Relaxed structures from a DFT study of interstitial H in amorphous In-Ga-Mg oxide (In:Ga:Mg = 1:1:1)

They can include metastable forms and reference structures, such as a clean host or a free molecule. Learned potentials proposed many of the starting structures, and made any amorphous part.

A periodic cell (Ga22HIn22Mg22O88, charge -1), relaxed in r2SCAN:
155
Lattice="12.3275 0 0 0 12.3275 0 0 0 12.3275" pbc="T T T"
Mg 0.703 9.945 0.033
O 11.193 3.554 0.215
In 1.053 3.424 0.275
O 6.018 3.391 0.339
Mg 8.003 1.227 0.476
In 4.08 4.26 0.808
O 6.672 9.951 0.762
In 11.118 5.642 0.868
In 6.721 7.741 0.941
Mg 2.525 0.159 1.073
Mg 2.076 6.909 1.105
O 4.61 7.818 1.062
Mg 3.579 9.476 1.054
O 11.23 0.953 1.206
O 0.804 5.318 1.261
Ga 10.325 8.682 1.267
O 4.243 1.145 1.379
O 7.307 5.49 1.539
O 8.751 7.827 1.454
O 11.625 10.092 1.522
O 2.49 3.252 1.789
In 10.221 11.645 1.817
O 11.524 7.425 1.935
O 8.545 2.413 1.983
Mg 10.38 3.092 2.101
H 4.166 10.86 2.091
O 7.296 0.154 2.21
O 2.141 8.928 2.242
Ga 7.414 10.643 2.288
In 6.843 3.694 2.389
O 9.974 5.048 2.594
Mg 5.217 12.24 2.598
O 12.255 3.061 2.734
O 9.138 10.112 2.725
O 1.428 12.065 2.749
O 4.835 4.28 2.782
Mg 8.438 6.473 2.845
Mg 0.734 10.098 2.995
O 2.714 6.27 3.104
O 6.509 7.399 3.082
Mg 3.747 2.492 3.151
In 1.393 4.512 3.247
In 12.282 1.149 3.288
Mg 4.804 6.224 3.434
Ga 11.655 7.119 3.747
O 6.316 10.495 3.74
O 10.282 0.315 3.787
Ga 2.515 8.014 3.792
In 8.307 1.383 3.923
O 4.14 0.728 4.032
Ga 5.859 8.772 4.067
O 6.88 2.941 4.318
O 9.934 7.769 4.253
O 0.701 8.18 4.318
O 11.988 5.442 4.434
Ga 9.91 9.607 4.36
O 11.609 10.347 4.395
O 9.923 2.896 4.486
Ga 10.055 4.759 4.476
O 4.196 8.149 4.548
O 2.582 3.326 4.591
Mg 2.319 12.137 4.594
O 8.329 5.594 4.676
O 2.019 10.233 5.196
O 0.327 0.584 5.299
O 5.232 5.791 5.39
O 7.229 0.356 5.462
O 6.871 8.548 5.648
O 9.268 10.751 5.627
Ga 10.971 11.98 5.602
In 5.049 0.403 5.846
Ga 0.383 9.529 5.772
In 6.899 4.386 5.895
In 3.631 4.522 5.892
Mg 7.114 10.633 5.855
In 8.49 7.268 6.01
O 5.136 10.675 6.321
Mg 0.112 4.984 6.419
O 10.347 4.967 6.431
O 2.016 5.624 6.411
Mg 5.252 7.58 6.449
O 2.94 0.214 6.466
In 10.398 2.752 6.532
O 0.077 3.075 6.896
O 5.168 3.56 6.888
O 9.91 8.466 6.934
In 3.231 10.306 6.933
O 10.016 0.739 6.953
O 0.544 8.234 7.017
O 11.71 10.739 6.957
In 1.396 1.503 7.053
Mg 7.772 1.188 7.169
O 8.317 3.167 7.195
O 7.438 5.987 7.335
O 3.473 8.045 7.359
Ga 9.615 10.201 7.472
Ga 1.769 7.011 7.565
O 5.732 0.972 7.709
O 7.785 10.517 7.752
O 12.308 5.948 8.142
Mg 11.279 7.683 8.101
In 9.131 5.041 8.249
Ga 4.745 2.455 8.268
O 2.919 2.627 8.316
O 5.96 8.091 8.503
O 2.345 10.412 8.804
O 0.767 0.614 8.897
Mg 10.013 0.59 8.995
Ga 6.883 9.588 9.046
In 0.251 10.835 8.99
O 8.115 1.12 9.128
O 9.645 6.924 9.094
Ga 4.044 7.699 9.104
O 10.262 10.966 9.125
Mg 6.507 6.271 9.274
O 2.146 6.829 9.414
O 10.549 3.953 9.463
O 12.123 8.823 9.545
Mg 6.127 0.347 9.556
Ga 12.15 4.915 9.622
O 4.575 5.964 9.577
O 7.586 4.601 9.715
Ga 7.558 2.747 9.787
O 5.739 2.435 9.857
O 5.813 10.779 10.024
In 2.154 1.757 10.107
Mg 2.971 4.945 10.304
O 3.892 0.473 10.353
O 1.122 3.905 10.423
Ga 0.863 7.659 10.487
O 8.136 9.737 10.487
In 3.615 10.721 10.453
O 10.789 1.38 10.599
O 4.022 8.685 10.633
Ga 10.112 7.09 10.808
O 11.893 6.305 10.919
Ga 9.961 10.361 10.903
Ga 10.245 3.067 11.065
O 11.893 11.142 11.219
O 3.383 3.143 11.349
O 6.55 6.725 11.374
O 8.455 2.815 11.477
O 6.668 0.399 11.61
Mg 4.571 7.049 11.583
Ga 7.165 10.914 11.586
O 10.408 8.707 11.701
Ga 11.879 0.573 11.81
In 4.926 1.701 11.81
In 7.55 4.907 11.89
O 9.5 5.736 11.869
O 1.25 1.297 12.046
O 3.19 5.787 12.124
O 1.403 8.19 12.091
O 2.528 10.836 12.286
O 9.101 11.479 12.273

A periodic cell (Ga22HIn22Mg22O88, charge -1), relaxed in HSE06:
155
Lattice="12.3275 0 0 0 12.3275 0 0 0 12.3275" pbc="T T T"
Mg 0.707 9.936 0.042
O 11.188 3.539 0.228
In 1.041 3.416 0.268
O 6.023 3.381 0.337
Mg 7.977 1.245 0.49
In 4.08 4.241 0.796
O 6.691 9.962 0.762
In 11.111 5.618 0.892
In 6.723 7.755 0.943
O 4.627 7.854 1.04
Mg 3.575 9.485 1.048
Mg 2.523 0.151 1.071
Mg 2.07 6.89 1.085
O 11.261 0.915 1.202
O 0.794 5.305 1.253
Ga 10.327 8.659 1.252
O 4.226 1.157 1.365
O 7.324 5.473 1.54
O 8.737 7.854 1.491
O 11.611 10.072 1.524
O 2.479 3.26 1.769
In 10.225 11.636 1.806
O 11.508 7.404 1.939
O 8.545 2.406 1.994
Mg 10.375 3.093 2.14
H 4.177 10.88 2.059
O 7.258 0.172 2.217
O 2.144 8.953 2.237
Ga 7.4 10.666 2.293
In 6.839 3.69 2.381
O 9.974 5.045 2.611
Mg 5.199 12.267 2.586
O 9.121 10.154 2.739
O 12.254 3.045 2.755
O 4.836 4.274 2.758
Mg 8.429 6.466 2.848
O 1.428 12.064 2.753
Mg 0.727 10.097 2.996
Mg 3.731 2.502 3.139
O 2.708 6.274 3.079
O 6.489 7.379 3.07
In 1.385 4.51 3.231
In 12.276 1.132 3.286
Mg 4.799 6.208 3.427
O 6.311 10.475 3.74
O 10.28 0.319 3.78
Ga 11.656 7.133 3.756
Ga 2.517 8.012 3.765
In 8.305 1.392 3.926
O 4.139 0.746 4.032
Ga 5.859 8.755 4.059
O 6.903 2.971 4.314
O 9.954 7.798 4.278
O 0.71 8.198 4.296
Ga 9.912 9.632 4.348
O 11.993 5.454 4.435
O 11.614 10.355 4.403
O 9.918 2.905 4.485
Ga 10.061 4.769 4.494
O 4.189 8.147 4.537
O 2.595 3.367 4.564
Mg 2.31 12.137 4.599
O 8.349 5.622 4.697
O 2.018 10.242 5.224
O 0.323 0.584 5.297
O 5.231 5.791 5.382
O 7.228 0.366 5.457
O 6.858 8.54 5.646
O 9.28 10.747 5.642
Ga 10.979 11.975 5.612
In 5.045 0.397 5.837
Ga 0.388 9.527 5.776
In 6.904 4.397 5.896
In 3.637 4.53 5.881
Mg 7.106 10.634 5.859
In 8.48 7.283 6.026
O 5.129 10.687 6.328
O 10.365 4.942 6.441
Mg 0.126 4.966 6.427
O 2.029 5.607 6.434
Mg 5.229 7.583 6.432
O 2.939 0.225 6.457
In 10.409 2.743 6.515
O 0.082 3.052 6.885
O 5.164 3.59 6.896
In 3.232 10.32 6.938
O 10.031 0.744 6.956
O 0.528 8.196 6.983
O 9.882 8.456 6.977
O 11.722 10.731 6.964
In 1.39 1.483 7.07
Mg 7.76 1.215 7.161
O 8.329 3.175 7.173
O 7.454 5.977 7.339
O 3.47 8.048 7.363
Ga 9.604 10.197 7.481
Ga 1.765 7.003 7.568
O 5.724 0.986 7.691
O 7.775 10.51 7.751
O 12.322 5.932 8.147
Mg 11.281 7.665 8.097
In 9.136 5.02 8.248
Ga 4.743 2.465 8.259
O 2.92 2.6 8.32
O 5.965 8.087 8.51
O 2.348 10.43 8.798
O 0.784 0.602 8.909
Mg 9.995 0.585 8.993
Ga 6.873 9.594 9.049
In 0.251 10.832 8.99
O 8.107 1.137 9.116
O 9.666 6.883 9.099
Ga 4.05 7.695 9.099
O 10.259 10.965 9.125
Mg 6.508 6.264 9.275
O 2.15 6.831 9.412
Mg 6.121 0.35 9.541
O 10.553 3.956 9.488
O 12.14 8.818 9.528
Ga 12.154 4.912 9.632
O 4.579 5.969 9.589
O 7.592 4.595 9.726
O 5.734 2.426 9.848
Ga 7.547 2.743 9.815
O 5.807 10.789 10.021
In 2.17 1.753 10.11
Mg 2.978 4.952 10.32
O 3.888 0.465 10.37
O 1.129 3.911 10.438
In 3.611 10.719 10.449
Ga 0.867 7.657 10.481
O 8.129 9.757 10.482
O 10.783 1.366 10.597
O 4.02 8.691 10.616
Ga 10.132 7.072 10.805
O 11.903 6.305 10.916
Ga 9.955 10.359 10.904
Ga 10.249 3.049 11.074
O 11.896 11.127 11.217
O 3.399 3.142 11.339
O 6.559 6.724 11.39
O 8.458 2.818 11.487
O 6.674 0.407 11.604
Mg 4.578 7.062 11.581
Ga 7.166 10.925 11.587
O 10.389 8.698 11.691
Ga 11.885 0.559 11.798
In 4.926 1.696 11.804
In 7.563 4.919 11.894
O 9.508 5.753 11.897
O 1.247 1.303 12.029
O 3.215 5.787 12.135
O 1.398 8.184 12.089
O 2.523 10.835 12.276
O 9.107 11.474 12.275

A periodic cell (Ga22HIn22Mg22O88, charge +1), relaxed in r2SCAN:
155
Lattice="12.3275 0 0 0 12.3275 0 0 0 12.3275" pbc="T T T"
O 11.218 3.547 0.23
Mg 3.223 9.063 0.342
In 1.094 3.277 0.389
Mg 7.651 1.528 0.573
O 5.963 2.789 0.71
O 6.556 9.96 0.712
In 4.183 3.98 0.829
In 11.272 5.615 0.874
O 4.435 7.655 0.947
In 6.584 7.8 0.905
Mg 2.293 12.307 0.931
Mg 2.368 6.561 1.044
O 4.181 0.248 1.05
O 11.182 0.924 1.231
Ga 10.262 8.664 1.247
O 0.943 5.209 1.281
O 7.225 5.45 1.446
O 8.645 7.917 1.428
O 11.542 10.089 1.533
In 10.089 11.658 1.826
O 2.601 3.066 1.904
O 11.511 7.434 1.881
O 8.552 2.474 2.062
Mg 10.383 3.131 2.126
O 7.286 0.19 2.201
Ga 7.316 10.667 2.227
O 2.552 9.387 2.395
In 6.864 3.732 2.494
O 9.992 5.106 2.56
Mg 5.255 12.316 2.592
O 12.313 3.051 2.67
Mg 8.401 6.481 2.743
H 3.221 10.02 2.689
O 1.391 12.047 2.741
O 4.846 4.333 2.828
O 8.989 10.183 2.835
O 6.421 7.419 3.016
Mg 0.653 10.168 2.971
O 2.718 6.357 3.066
In 12.233 1.135 3.255
In 1.406 4.507 3.313
O 5.904 10.522 3.409
Mg 3.781 2.694 3.459
Mg 4.792 6.222 3.487
Ga 11.683 7.188 3.7
O 10.26 0.334 3.814
Ga 2.553 8.042 3.828
In 8.334 1.412 3.942
O 4.151 0.826 3.964
Ga 5.833 8.817 4.022
O 0.745 8.339 4.088
O 9.984 7.838 4.249
O 6.859 2.942 4.406
O 9.981 2.968 4.445
Ga 10.055 4.838 4.444
O 12.042 5.519 4.388
Ga 9.884 9.675 4.393
O 11.588 10.409 4.422
O 8.302 5.644 4.603
O 4.197 8.187 4.605
Mg 2.262 12.231 4.599
O 2.574 3.468 4.768
O 2.036 10.307 5.203
O 0.335 0.662 5.284
O 7.238 0.353 5.443
O 5.237 5.847 5.45
O 6.91 8.659 5.553
Ga 10.983 12.031 5.643
O 9.271 10.795 5.703
In 5.069 0.478 5.806
Ga 0.397 9.624 5.771
In 6.912 4.45 5.924
In 8.521 7.308 5.95
Mg 7.126 10.689 5.961
In 3.644 4.622 6.129
O 5.143 10.738 6.242
O 2.972 0.345 6.431
Mg 0.124 5.102 6.408
O 10.373 5.089 6.377
O 2.019 5.773 6.369
Mg 5.244 7.676 6.436
In 10.447 2.827 6.488
O 10.036 0.82 6.933
O 0.103 3.189 6.906
O 0.477 8.204 6.881
In 3.26 10.387 6.908
In 1.411 1.611 7.026
O 5.218 3.632 6.997
O 9.887 8.488 6.975
O 11.784 10.803 6.969
Mg 7.801 1.311 7.121
O 8.386 3.26 7.131
O 7.506 6.061 7.321
O 3.463 8.119 7.382
Ga 9.552 10.202 7.509
Ga 1.76 7.106 7.581
O 5.773 1.022 7.678
O 7.736 10.553 7.823
Mg 11.312 7.722 8.112
In 9.196 5.087 8.234
O 0.029 5.984 8.187
Ga 4.764 2.45 8.325
O 2.951 2.787 8.386
O 5.923 8.102 8.485
O 2.329 10.431 8.732
O 0.729 0.672 8.836
Mg 10.031 0.625 8.963
In 0.262 10.881 8.987
O 8.15 1.226 9.083
O 9.733 6.947 9.123
Ga 4.042 7.693 9.11
Ga 6.86 9.563 9.087
O 10.248 10.964 9.096
Mg 6.535 6.276 9.187
O 2.223 6.825 9.407
Mg 6.288 0.314 9.469
O 10.58 4.006 9.503
Ga 12.231 4.884 9.631
O 4.614 5.94 9.553
O 12.31 8.815 9.633
O 7.622 4.645 9.69
Ga 7.537 2.79 9.841
O 5.738 2.427 9.925
O 5.784 10.776 10.01
O 3.82 0.454 10.15
In 2.085 1.738 10.085
Mg 3.075 4.697 10.239
In 3.601 10.742 10.354
O 1.165 3.84 10.457
O 8.131 9.677 10.488
O 10.717 1.396 10.611
Ga 1.013 7.586 10.561
O 3.958 8.648 10.703
Ga 10.286 7.115 10.8
Ga 9.936 10.344 10.879
O 12.029 6.276 10.968
Ga 10.245 3.089 11.085
O 11.791 11.173 11.156
O 6.608 6.783 11.326
O 3.383 2.912 11.44
O 6.772 0.386 11.515
O 8.426 2.958 11.529
Mg 4.642 6.827 11.472
Ga 7.21 10.909 11.595
O 10.57 8.731 11.695
Ga 11.775 0.564 11.825
In 4.848 1.371 11.777
In 7.747 5.077 11.828
O 9.634 5.858 11.933
O 1.173 1.227 12.033
O 3.359 5.499 12.054
O 2.275 10.697 12.074
Mg 0.406 9.775 12.171
O 1.511 8.059 12.27
O 9.085 11.288 12.303

A periodic cell (Ga22HIn22Mg22O88, charge +1), relaxed in HSE06:
155
Lattice="12.3275 0 0 0 12.3275 0 0 0 12.3275" pbc="T T T"
O 11.204 3.537 0.239
Mg 3.221 9.056 0.332
In 1.068 3.267 0.391
Mg 7.636 1.532 0.58
O 5.948 2.78 0.717
O 6.584 9.973 0.709
In 4.173 3.969 0.826
In 11.254 5.595 0.897
O 4.459 7.686 0.937
In 6.595 7.823 0.903
Mg 2.289 12.307 0.932
Mg 2.337 6.551 1.03
O 4.167 0.269 1.064
O 11.211 0.883 1.222
Ga 10.272 8.636 1.234
O 0.924 5.195 1.277
O 7.245 5.422 1.449
O 8.646 7.927 1.46
O 11.539 10.066 1.536
In 10.103 11.642 1.811
O 2.585 3.07 1.881
O 11.506 7.412 1.889
O 8.551 2.46 2.065
O 7.251 0.206 2.211
Mg 10.373 3.131 2.159
Ga 7.307 10.691 2.231
O 2.547 9.391 2.388
In 6.856 3.715 2.483
O 9.99 5.099 2.576
Mg 5.238 12.319 2.599
O 12.308 3.033 2.676
Mg 8.39 6.467 2.744
H 3.212 10.024 2.678
O 1.388 12.047 2.746
O 4.845 4.319 2.812
O 8.977 10.221 2.844
O 2.717 6.357 3.039
O 6.412 7.413 3.001
Mg 0.653 10.167 2.978
In 12.225 1.12 3.255
In 1.389 4.505 3.298
Mg 3.759 2.69 3.434
O 5.891 10.511 3.396
Mg 4.796 6.213 3.458
Ga 11.683 7.198 3.712
O 10.258 0.333 3.804
Ga 2.555 8.036 3.8
In 8.333 1.412 3.942
O 4.154 0.841 3.974
Ga 5.826 8.809 4.01
O 0.755 8.339 4.081
O 10.003 7.866 4.271
O 6.895 2.973 4.403
O 9.978 2.972 4.449
O 12.044 5.524 4.388
Ga 9.887 9.697 4.38
O 11.596 10.411 4.428
Ga 10.06 4.842 4.463
O 8.326 5.674 4.625
O 4.189 8.188 4.592
Mg 2.244 12.226 4.609
O 2.581 3.506 4.728
O 2.034 10.308 5.218
O 0.329 0.66 5.282
O 7.234 0.364 5.441
O 5.248 5.855 5.425
O 6.899 8.661 5.544
O 9.283 10.792 5.712
Ga 10.989 12.028 5.653
In 5.059 0.468 5.806
Ga 0.399 9.621 5.775
In 6.921 4.463 5.923
In 8.509 7.33 5.958
Mg 7.12 10.695 5.967
In 3.656 4.64 6.078
O 5.136 10.747 6.254
O 2.963 0.343 6.425
Mg 0.14 5.072 6.419
O 10.392 5.056 6.391
O 2.029 5.752 6.391
Mg 5.232 7.681 6.422
In 10.451 2.817 6.48
O 10.047 0.823 6.938
O 0.106 3.156 6.895
O 0.479 8.189 6.87
In 3.257 10.387 6.906
O 5.207 3.676 6.999
O 9.871 8.479 7.002
O 11.798 10.8 6.974
Mg 7.782 1.333 7.117
In 1.404 1.584 7.052
O 8.391 3.267 7.125
O 7.519 6.057 7.321
O 3.468 8.116 7.384
Ga 9.545 10.196 7.515
Ga 1.762 7.097 7.578
O 5.758 1.046 7.661
O 7.732 10.535 7.816
Mg 11.317 7.704 8.101
In 9.201 5.076 8.234
O 0.044 5.969 8.19
Ga 4.763 2.478 8.311
O 2.947 2.746 8.383
O 5.926 8.097 8.493
O 2.337 10.443 8.727
O 0.758 0.657 8.859
Mg 9.999 0.617 8.964
In 0.266 10.877 8.983
O 8.13 1.238 9.077
O 9.756 6.917 9.123
Ga 4.045 7.689 9.111
Ga 6.85 9.57 9.088
O 10.245 10.964 9.094
Mg 6.532 6.27 9.185
O 2.225 6.837 9.403
Mg 6.253 0.333 9.464
O 10.584 4.013 9.525
Ga 12.236 4.883 9.642
O 4.616 5.946 9.577
O 12.309 8.814 9.619
O 7.628 4.649 9.698
O 5.731 2.429 9.911
Ga 7.525 2.795 9.854
O 5.779 10.788 10
In 2.11 1.739 10.094
O 3.825 0.442 10.181
Mg 3.08 4.706 10.272
In 3.599 10.738 10.351
O 1.174 3.845 10.473
Ga 1.011 7.593 10.549
O 8.126 9.699 10.479
O 10.711 1.386 10.605
O 3.959 8.657 10.693
Ga 10.31 7.106 10.793
Ga 9.937 10.342 10.875
O 12.042 6.278 10.965
Ga 10.241 3.076 11.088
O 11.8 11.162 11.151
O 6.619 6.787 11.347
O 3.408 2.918 11.428
O 6.768 0.394 11.515
O 8.421 2.968 11.531
Mg 4.654 6.837 11.482
Ga 7.219 10.925 11.59
O 10.555 8.725 11.687
Ga 11.782 0.555 11.807
In 4.848 1.366 11.789
In 7.769 5.098 11.829
O 9.646 5.879 11.948
O 1.174 1.234 12.022
O 3.376 5.507 12.075
O 2.285 10.697 12.077
Mg 0.421 9.784 12.182
O 1.51 8.063 12.259
O 9.095 11.296 12.295

A periodic cell (Ga22HIn22Mg22O88, charge +1), relaxed in r2SCAN:
155
Lattice="12.3275 0 0 0 12.3275 0 0 0 12.3275" pbc="T T T"
O 11.221 3.574 0.225
In 1.059 3.259 0.432
Mg 7.681 1.545 0.592
Mg 3.16 9.202 0.588
O 6.593 9.986 0.723
O 5.908 2.662 0.814
O 4.438 7.733 0.836
In 4.178 3.938 0.866
In 11.297 5.655 0.892
In 6.596 7.826 0.875
Mg 2.143 12.295 0.907
Mg 2.401 6.56 0.981
O 4.063 12.292 1.045
O 11.122 0.96 1.232
O 0.976 5.222 1.279
O 8.662 7.797 1.33
Ga 10.211 8.722 1.311
O 7.156 5.399 1.407
O 11.521 10.153 1.533
In 9.975 11.716 1.831
O 2.588 3.018 1.914
O 11.514 7.485 1.88
O 7.879 0.126 2.128
O 8.528 2.568 2.087
Mg 10.377 3.16 2.093
Ga 7.292 10.746 2.248
In 6.812 3.713 2.527
O 10.014 5.121 2.547
O 2.774 9.726 2.473
O 12.317 3.091 2.654
Mg 8.383 6.412 2.685
Mg 4.217 11.378 2.738
O 9.006 10.032 2.76
O 1.353 12.141 2.769
O 4.801 4.3 2.868
Mg 0.717 10.234 2.938
O 2.769 6.466 2.988
O 6.431 7.373 2.964
In 12.183 1.185 3.279
In 1.455 4.537 3.304
Mg 3.757 2.543 3.439
O 5.922 10.512 3.425
Mg 4.774 6.217 3.499
Ga 2.688 8.249 3.638
Ga 11.793 7.245 3.695
O 10.276 0.343 3.867
O 3.984 0.628 3.969
In 8.366 1.439 3.952
O 0.854 8.416 4.021
Ga 5.916 8.774 3.988
O 10.092 7.846 4.296
Ga 9.931 9.683 4.344
O 6.85 2.929 4.444
O 10.023 2.992 4.449
Ga 10.106 4.868 4.43
O 12.098 5.553 4.377
O 11.628 10.436 4.415
O 8.331 5.647 4.581
O 4.271 8.193 4.572
O 2.602 3.45 4.747
Mg 2.145 12.294 4.718
O 0.309 0.728 5.336
O 2.03 10.388 5.296
O 7.239 0.361 5.432
O 5.269 5.851 5.441
O 6.966 8.652 5.526
Ga 10.98 12.042 5.648
Ga 0.412 9.623 5.75
O 9.274 10.777 5.655
In 5.073 0.473 5.757
In 6.943 4.457 5.929
In 8.583 7.299 5.929
Mg 7.146 10.697 5.921
In 3.678 4.618 6.093
O 5.159 10.742 6.241
Mg 0.139 5.125 6.423
O 10.399 5.115 6.372
O 2.046 5.736 6.413
Mg 5.266 7.701 6.366
O 2.982 0.419 6.518
In 10.456 2.824 6.494
O 0.451 8.175 6.831
In 3.289 10.422 6.938
O 10.024 0.818 6.953
O 0.098 3.222 6.963
O 5.239 3.649 7.002
O 9.873 8.483 7.023
O 11.756 10.788 6.967
Mg 7.766 1.304 7.136
In 1.408 1.663 7.078
O 8.408 3.256 7.138
O 7.547 6.061 7.311
O 3.492 8.128 7.307
Ga 1.77 7.132 7.542
Ga 9.579 10.217 7.468
O 5.738 1.019 7.67
O 7.755 10.595 7.783
Mg 11.313 7.718 8.117
In 9.222 5.081 8.24
O 0.082 6.005 8.222
Ga 4.782 2.473 8.331
O 2.991 2.891 8.514
O 5.946 8.101 8.46
O 2.293 10.377 8.735
O 0.784 0.667 8.864
Mg 9.952 0.619 8.982
Ga 4.084 7.611 8.988
Ga 6.887 9.599 9.023
In 0.225 10.901 8.981
O 8.084 1.21 9.102
O 9.753 6.932 9.145
O 10.233 10.971 9.077
Mg 6.578 6.274 9.161
O 2.276 7 9.38
Mg 6.16 0.326 9.513
O 10.613 4.02 9.503
O 4.634 5.908 9.529
O 12.268 8.831 9.633
O 7.636 4.64 9.689
Ga 12.266 4.886 9.654
Ga 7.507 2.782 9.865
O 5.712 2.449 9.955
O 5.712 10.706 10.003
In 2.088 1.743 10.13
O 3.875 0.482 10.16
Mg 3.162 4.524 10.228
In 3.455 10.837 10.362
O 1.191 3.84 10.496
Ga 1.01 7.622 10.544
O 8.112 9.663 10.452
O 10.689 1.419 10.594
O 4.15 8.678 10.614
H 5.04 9.088 10.614
Ga 10.308 7.118 10.82
Ga 9.954 10.31 10.834
O 12.07 6.296 10.981
Ga 10.24 3.12 11.084
O 11.782 11.184 11.123
O 6.615 6.806 11.289
O 3.387 2.816 11.527
O 8.417 2.962 11.541
Mg 4.66 6.751 11.456
O 6.742 0.362 11.55
Ga 7.294 10.92 11.611
O 10.58 8.733 11.724
Ga 11.698 0.559 11.829
In 7.771 5.104 11.813
In 4.815 1.248 11.94
O 9.682 5.798 11.897
O 1.109 1.221 12.028
O 3.402 5.437 12.031
O 2.165 10.686 12.014
O 1.572 8.088 12.242
Mg 0.303 9.738 12.16
O 9.129 11.287 12.202

A periodic cell (Ga22HIn22Mg22O88, charge +1), relaxed in HSE06:
155
Lattice="12.3275 0 0 0 12.3275 0 0 0 12.3275" pbc="T T T"
O 11.205 3.565 0.237
In 1.034 3.248 0.435
Mg 7.676 1.551 0.593
Mg 3.154 9.198 0.591
O 6.619 9.997 0.719
O 5.897 2.649 0.823
O 4.459 7.763 0.818
In 4.169 3.925 0.866
In 11.281 5.641 0.913
In 6.603 7.847 0.87
Mg 2.138 12.29 0.907
Mg 2.375 6.547 0.967
O 4.049 12.308 1.069
O 11.145 0.917 1.225
O 0.956 5.208 1.279
Ga 10.221 8.704 1.301
O 7.18 5.373 1.41
O 8.657 7.811 1.359
O 11.511 10.139 1.533
In 9.964 11.712 1.82
O 2.571 3.022 1.896
O 11.508 7.469 1.887
O 7.88 0.128 2.124
O 8.528 2.558 2.089
Mg 10.368 3.166 2.124
Ga 7.286 10.756 2.253
In 6.807 3.698 2.515
O 2.765 9.724 2.47
O 10.015 5.12 2.564
O 12.309 3.068 2.661
Mg 8.375 6.403 2.686
Mg 4.199 11.383 2.748
O 8.997 10.055 2.771
O 1.351 12.136 2.772
O 4.802 4.286 2.852
O 6.418 7.372 2.947
Mg 0.713 10.232 2.941
O 2.771 6.469 2.962
In 12.175 1.163 3.273
In 1.432 4.53 3.291
Mg 3.73 2.538 3.42
O 5.906 10.502 3.408
Mg 4.776 6.209 3.47
Ga 2.686 8.242 3.62
Ga 11.79 7.252 3.704
O 10.271 0.346 3.864
O 3.979 0.635 3.982
In 8.368 1.444 3.952
O 0.857 8.416 4.017
Ga 5.906 8.768 3.978
O 10.108 7.87 4.317
Ga 9.935 9.7 4.336
O 6.889 2.961 4.438
Ga 10.109 4.875 4.449
O 12.1 5.557 4.377
O 11.633 10.439 4.42
O 10.017 2.999 4.454
O 8.352 5.678 4.601
O 4.262 8.197 4.563
O 2.607 3.489 4.709
Mg 2.135 12.29 4.726
O 0.303 0.722 5.33
O 2.027 10.39 5.309
O 7.228 0.374 5.428
O 5.277 5.858 5.416
O 6.954 8.656 5.515
O 9.284 10.777 5.664
Ga 10.981 12.041 5.654
In 5.057 0.465 5.764
Ga 0.411 9.624 5.754
In 6.952 4.47 5.927
In 8.57 7.323 5.938
Mg 7.14 10.705 5.928
In 3.686 4.637 6.045
O 5.15 10.752 6.252
Mg 0.155 5.095 6.435
O 10.418 5.084 6.386
O 2.057 5.72 6.43
Mg 5.256 7.7 6.35
O 2.968 0.425 6.515
In 10.455 2.819 6.487
O 0.46 8.17 6.827
In 3.286 10.409 6.934
O 10.035 0.824 6.957
O 0.099 3.19 6.954
O 5.226 3.678 6.985
O 9.863 8.475 7.041
O 11.763 10.787 6.972
Mg 7.745 1.326 7.133
In 1.389 1.629 7.099
O 8.412 3.264 7.135
O 7.56 6.058 7.311
O 3.501 8.124 7.307
Ga 1.773 7.124 7.54
Ga 9.576 10.211 7.472
O 5.72 1.041 7.659
O 7.754 10.576 7.776
Mg 11.322 7.704 8.106
In 9.23 5.076 8.241
O 0.098 5.991 8.225
Ga 4.782 2.506 8.318
O 2.994 2.88 8.536
O 5.952 8.095 8.466
O 2.3 10.395 8.727
O 0.809 0.653 8.888
Mg 9.927 0.613 8.981
Ga 4.091 7.606 8.987
Ga 6.877 9.607 9.024
In 0.226 10.895 8.977
O 8.07 1.222 9.095
O 9.78 6.909 9.144
O 10.232 10.971 9.074
Mg 6.578 6.268 9.162
O 2.28 7.017 9.372
Mg 6.126 0.347 9.514
O 10.618 4.027 9.525
O 4.636 5.91 9.546
O 12.271 8.83 9.624
O 7.649 4.647 9.697
Ga 12.275 4.884 9.666
O 5.712 2.461 9.935
Ga 7.502 2.79 9.871
O 5.7 10.715 9.986
In 2.112 1.742 10.141
O 3.879 0.47 10.194
Mg 3.174 4.511 10.253
O 8.106 9.685 10.445
In 3.451 10.832 10.355
O 1.197 3.839 10.517
Ga 1.015 7.628 10.534
O 10.683 1.408 10.591
O 4.152 8.685 10.595
H 5.035 9.099 10.595
Ga 10.337 7.112 10.812
Ga 9.955 10.309 10.829
O 12.085 6.298 10.978
Ga 10.24 3.105 11.087
O 11.791 11.173 11.113
O 6.624 6.803 11.309
O 3.412 2.809 11.528
O 8.416 2.97 11.54
Mg 4.669 6.755 11.463
O 6.735 0.368 11.55
Ga 7.307 10.935 11.609
O 10.569 8.73 11.715
Ga 11.704 0.547 11.815
In 7.794 5.121 11.816
O 9.693 5.826 11.914
O 1.11 1.223 12.023
In 4.813 1.234 11.963
O 3.418 5.437 12.047
O 2.178 10.683 12.013
O 1.57 8.089 12.235
Mg 0.309 9.741 12.165
O 9.139 11.297 12.19
